Calculated properties

[DFT (r2SCAN)] Pt4Cu3Al (I4/mmm, no. 139), (116) surface plane: work function Φ = 5.05 eV
[r2SCAN+rVV10] CdInAsTe (R3m, no. 160): ρ = 5.72 g/cm³, energy relative to the most stable decomposition products = 41 meV/atom, cohesive energy = 2.77 eV/atom
[DFT (r2SCAN)] Sc3MoN4 (P2/c, no. 13), native N interstitial: binding energy (BE) of one additional N atom = -3.06 eV, ΔV_rel(N_i) = 11.1 Å3, change in total magnetic moment of the cell on adding one N atom = 1 Bohr magnetons
[r2SCAN+rVV10] CaSnSe2 (I41/amd), neutral Se vacancy, Se-rich: formation energy = 3.45 eV